DFT results

hafnon (hafnium silicate), substitutional N on the O site next to substitutional Al on the Si site (N_O–Al_Si), charge +3, spin 1/2, about C1 symmetry, nucleus: Al with 4 O at 1.70 to 1.81 Å, part of the defect, 2.91 Å from the atom with the most spin by DD-PBE0 on HSE06 geometries → ²⁷Al CQ -13.9 MHz, Voronoi atomic spin population ρ 0.000 electrons
α-cristobalite SiO2(101) with 4.9 single silanols per nm², reaction O-Mn(C5H5)* + N2H4 → O-Mn(NHNH2)* + CpH (co-reactant's ligand exchange; following O-H* + MnCp2 → O-Mn(C5H5)* + CpH; the grafted Mn is bonded to one O and one OH of the surface), 1.63 nm² cell by rev-vdW-DF2//r2SCAN+rVV10 (remark: r2SCAN+rVV10 missed its lab check on barriers; other bonds change too; the reference surface isn't in its lowest form) → reverse activation energy from the adsorbed products 0.55 eV, maximum uphill energy along the full pathway through desorption, from any state to any later one 1.23 eV
SiO2 on 4H-SiC(1-100), Si atom (bonded to 4 O at 1.58 to 1.81 Å; 3.9 Å from the defect's centre; 3.0 Å into the amorphous SiO2 from the interface) at an O vacancy (charge +1; spin moment 1 μB; 4.6 Å into the amorphous SiO2 from the interface) in a stack by PBEsol ΔSCF on HSE06 geometries (remark: atoms' shifts narrowly missed their lab check; one small model of the interface; the mean of any spin-split line; atoms move off their sites; the frozen core made Si's shifts 12% too large in test molecules; not converged with the cell's size) → Si 2p chemical shift relative to the same atom in the absence of the defect 0.73 eV
•N≡Si2Ga dangling bond with an added H, near the interface of Si3N4 on polar-face GaN, a-Si3N4/GaN(0001) Ga-face, interface 1, 1.1 Å into the a-Si3N4 by HSE (remark: one site in one model; a lower structure may be missing; a form with H as a separate proton is probably lower; not checked against measurements) → energy gain on capture of a free H atom (positive if bound) without change of the charge state 0 4.19 eV, energy cost of removing the bound H as a free atom with the Fermi energy at the valence band edge Ev of GaN 2.90 eV
wurtzite AlN with 4.17% Sr and 4.17% Si on the cation sublattice, zero stress, single Al44Sr2Si2N48 SQS, homogeneous polarization switching via the nonpolar h-BN-like phase by GGA-PBEsol (remark: not checked against measurements) → switching barrier Eb 244.6 meV per formula unit, end-point energy difference of the switching path (final minus initial) at fixed dopant arrangement 4.2 meV per formula unit, spontaneous polarization Ps (half the switched charge along c) 131.9 μC cm⁻²
Mo(N(CH3)2)4 adsorbed on Mo(321) precovered with 5.4 CH3 per nm², A = 1.67 nm² by RPBE//rev-vdW-DF2 (remark: the same calculation in rev-vdW-DF2 missed its lab check on clean surfaces; the layer rearranges into a higher form than its reference, and a lower one may exist; an adsorbed state may be short-lived; the search may have missed a lower arrangement of the layer) → coverage-induced change in adsorption energy from the clean surface (positive if weaker) 3.15 eV
corundum (alumina), substitutional Ca on the Al site (Ca_Al), charge 0, spin 1/2, about C1 symmetry, nucleus: Al with 6 O at 1.85 to 1.97 Å, 2.85 Å from the atom with the most spin by r2SCAN on HSE06 geometries → ²⁷Al CQ 1.13 MHz, Voronoi atomic spin population ρ -0.004 electrons
Fe at the Mo(001)/TiN(001) coincidence interface, interfacial solute density of one atom per 0.79 nm², 8:9 surface cells in coincidence at 45°, TiN side strained by -0.7% and -0.7% by r²SCAN (remark: this method missed its lab check; an idealized interface, with no sites tried inside the TiN) → ΔW_sep per solute atom (Rice-Wang), solute on the TiN fracture surface, negative for embrittlement 3.32 eV, segregation-induced change in W_sep per unit area (solute staying on the TiN fracture surface) 0.67 J/m²
non-crystalline In–Ga–Zn oxide with [In]:[Ga]:[Zn] = 1:4:1, O atom (neighbours Ga at 1.87 Å (which has 5 O), In at 2.06 Å (5 O), In at 2.13 Å (6 O); 2.66 Å from the defect) at an O vacancy holding one H (charge -1; as H on metal; the missing O was bonded to 2 Ga and 1 Zn; nearest metals Zn at 1.6 Å, Ga at 1.7 Å, Ga at 1.9 Å, Ga at 3.2 Å and Ga at 3.2 Å) by HSE06 ΔSCF on r2SCAN geometries (remark: not checked against measurements; a learned potential made the glass; metals trap two of the electrons, and in HSE06 such forms are almost never as stable as charge +1; without the cell's charged background, about 0.2 eV higher per unit of positive charge) → O 1s XPS binding energy shift vs. the mean over O atoms in the defect-free film -0.74 eV
HfZrO4 in Pc, Mg on Hf's site next to a vacancy of O, polar orthorhombic phase, Hf and Zr in alternate (001) planes, charge -1, spin 1/2, on the O site with 2 Hf and 1 Zr at a mean 2.11 Å, about C1 symmetry by r2SCAN on HSE06 geometries → spin population summed over all Hf atoms 0.20 electrons, spin population summed over all Mg atoms 0.11 electrons, spin population summed over all O atoms 0.36 electrons, spin population summed over all Zr atoms 0.34 electrons
single Hf adatom on the Rh(110) surface by transition-state theory on RPBE with PBEsol's prefactor (remark: the same calculation in r2SCAN+rVV10 missed its lab check on barriers; the adatom is metastable, as it's lower once it enters or rearranges the surface; the prefactor is assumed, and may be tenfold off) → Γex per path for adatom exchange with a surface atom at 25 °C 460000 s⁻¹, Γex per path for adatom exchange with a surface atom at 100 °C 9e+06 s⁻¹, Γex per path for adatom exchange with a surface atom at 250 °C 2.6e+08 s⁻¹, Γex per path for adatom exchange with a surface atom at 400 °C 1.7e+09 s⁻¹
aminated monoclinic HfO2(001) slab with 3.8 NH2 and 3.8 OH per nm², both in bridge sites, surface O atom (bonded to 2 Hf, and to Hf of the adsorbate; accepting an H bond from O; 0.3 Å below the adsorbate-free surface's top heavy atom) beside intact adsorbed Hf(NMe2)4, coverage 0.95 × 10¹⁴ cm⁻² by HSE06 ΔSCF on r2SCAN+rVV10 geometries (remark: its lab check passed, but had no case like this; the surface is metastable, as it has a lower form; at best metastable, as a reacted form is lower) → O 1s binding energy (referenced to the vacuum level of the adsorbate-free surface, calibrated to one measured line) 534.78 eV, O 1s core-level shift with respect to the substrate line 0.08 eV
amorphous indium gallium oxide with an atomic In:Ga ratio of 1:2, O atom (neighbours Ga at 1.87 Å (which has 4 O), Ga at 2.02 Å (3 O), In at 2.10 Å (5 O), In at 2.34 Å (6 O); 2.65 Å from the defect) at an O vacancy holding two H (charge 0; as two H on metals; the missing O was bonded to 2 Ga; nearest metals Ga at 1.7 Å, Ga at 1.9 Å, Ga at 2.6 Å, In at 3.4 Å and In at 3.5 Å) by LAK on r2SCAN geometries (remark: such values missed their lab check; a learned potential made the glass; includes a lasting rearrangement of the glass) → oxygen-17 quadrupolar coupling C_Q 2.97 MHz, quadrupole asymmetry parameter η 0.67
non-crystalline InGaZnO4 carrying 6.9 OH per nm² of surface, N atom (in C6H16N2Zr; bonded to 2 C and Zr; one of 2 alike) of the adsorbed product of the step O-H* + O-Zr(NEtMe)3* → (O)2Zr(NEtMe)2* + HNEtMe (earlier: Zr(NEtMe)4 binds at O-H and loses NEtMe as HNEtMe), coverage 0.86 × 10¹⁴ cm⁻² by r2SCAN ΔSCF on r2SCAN+rVV10 geometries (remark: its lab check passed, but had no case like this; one small patch, and a learned potential made the glass; the surface is metastable, as it has a lower form; the product may have lower forms) → N 1s binding energy (referenced to the vacuum level of the adsorbate-free surface, calibrated to one measured line) 402.20 eV
Ti adsorbed on free-standing single-layer 2H-MoS2 with 2% biaxial compressive strain by r2SCAN+rVV10 (remark: the same atoms are lower as another defect; not checked against measurements) → binding energy of the free neutral atom to the sheet (positive if bound) 2.34 eV
a-Si3N4 with 4.3 NH2 sites/nm² and 4.3 NH sites/nm², band of the symmetric N-H stretch of hydrogen-bonded NH2 bonded to Si (one mode per cell) at the reacting site after the step N-H* + HfCl4 → N-HfCl3* + HCl, simulation cell of 1.2 nm² by r2SCAN+rVV10 (remark: one small patch, and a learned potential made the glass; the product may have lower forms) → d_avg of the bonds involved in the stretching mode 1.010 angstrom, bond-parallel Cartesian force constant k∥ between the two bonded atoms 41.6 eV/Å², dHB(H···Cl) 2.31 angstrom